First-principles data

Cd2SnSiO6 (No. 146), -3.6% biaxial strain parallel to (10-10), zero out-of-plane strain
functional: PET-OMat-S (machine-learned potential)
energy relative to the unstrained cell: 33.84 meV/atom
mean in-plane stress, positive in tension: -13.47 GPa

ferroelectric LiNbO3 (No. 161), -0.8% uniaxial deformation along [0001]
functional: PET-OMat-S+D3(BJ) (machine-learned potential)
energy relative to the unstrained cell: 0.352 meV/atom
uniaxial stress, positive in tension: -1.373 GPa

Sb2S3, two-dimensional crystal, εxx = +1.6%, other strain components zero, x ∥ shortest lattice vector
functional: PBE+D4
energy relative to the unstrained cell: 1.698 meV/atom
uniaxial stress, positive in tension: 1.275 N/m

Ge3HfO8 (No. 71), +1.5% uniaxial deformation along [010]
functional: PET-MAD-S 1.6 (machine-learned potential)
energy relative to the unstrained cell: 2.598 meV/atom
uniaxial stress, positive in tension: 5.305 GPa

alpha-quartz SiO2, (0001) plane strained biaxially by -1%
functional: PET-OMat-S (machine-learned potential)
energy relative to the unstrained cell: 0.827 meV/atom
mean in-plane stress, positive in tension: -1.003 GPa

rock-salt AgF (Fm-3m), +2.4% uniaxial strain along [001]
functional: PET-MAD-S 1.6 (machine-learned potential)
energy relative to the unstrained cell: 1.300 meV/atom
uniaxial stress, positive in tension: 1.076 GPa

PbSnSeTe (No. 123), (001) plane strained biaxially by -3%
functional: revTPSS
energy relative to the unstrained cell: 25.35 meV/atom
mean in-plane stress, positive in tension: -4.812 GPa

beta-Si3N4, (0001) plane strained biaxially by -0.8%
functional: GFN1-xTB (tight binding)
energy relative to the unstrained cell: 1.864 meV/atom
mean in-plane stress, positive in tension: -3.322 GPa

D0a NbNi3, (010) plane strained biaxially by +2.4%
functional: PET-MAD-S 1.6 (machine-learned potential)
energy relative to the unstrained cell: 16.32 meV/atom
mean in-plane stress, positive in tension: 8.997 GPa

Sr2HgCrS4 (No. 123), +4.5% shear deformation between [001] and [100]
functional: MACE-MPA-0 (machine-learned potential)
energy relative to the unstrained cell: -1.546 meV/atom
shear stress: -0.030 GPa

ordered Si0.5Ge0.5 (No. 164), -4.5% uniaxial deformation along [0001]
functional: PET-OMat-S (machine-learned potential)
energy relative to the unstrained cell: 22.49 meV/atom
uniaxial stress, positive in tension: -7.266 GPa

CdI2-type HfSe2, +1.5% shear deformation between [11-20] and [0001]
functional: optB88-vdW
energy relative to the unstrained cell: 0.180 meV/atom
shear stress: 0.155 GPa

Ba3SrNb2O9 (No. 164), +2.25% shear deformation between [1-100] and [11-20]
functional: PET-MAD-S 1.6 (machine-learned potential)
energy relative to the unstrained cell: 1.580 meV/atom
shear stress: 1.448 GPa

ordered AlP0.75As0.25 (No. 121), (001) plane strained biaxially by +0.5%
functional: MACE-MPA-0 (machine-learned potential)
energy relative to the unstrained cell: 0.380 meV/atom
mean in-plane stress, positive in tension: 0.570 GPa

Ru4Ir3 (No. 156), +0.75% uniaxial deformation along [11-20]
functional: DFT (PBEsol)
energy relative to the unstrained cell: 1.228 meV/atom
uniaxial stress, positive in tension: 3.977 GPa

Ge2SiN4 (I-42d), -2.25% biaxial strain in the (100) plane
functional: DFT (r2SCAN)
energy relative to the unstrained cell: 10.57 meV/atom
mean in-plane stress, positive in tension: -6.814 GPa